the Y$_2$ZrP$_3$ (100) surface (space group I4/mmm) (7.7 Å thick) was studied in DFT (r2SCAN), where its surface energy σ equals 1.53 J m-2.
The (11-20) surface of Cr4AuGeC2 (space group P-6m2) (7.2 Å film) was studied in DFT (r2SCAN) (remark: doubtful: it includes the strain energy of another functional's geometry), where its surface energy σ equals 1.54 J m-2.